DFT results

Crystal  System  Functional  Remark  Harmonic wavenumber [cm-1]
(101) surface of α-cristobalite SiO2 with 4.9 Q³ silanols/nm²  band of the O-H stretch of OH bonded to Si (one mode per cell) at the reacting site after the step O-HfCl3* + glycol → O-HfCl2(OCH2CH2OH)* + HCl (earlier: HfCl4 binds at O-H and loses Cl as HCl), 1.6 nm² cell  rev-vdW-DF2  such values missed their lab check in r2SCAN+rVV10; the product may have lower forms  3671